Calculated properties

Sc7InN8 in Cmmm was studied in PET-OMAD-S (machine-learned potential), where its volume equals 11 Å3/atom.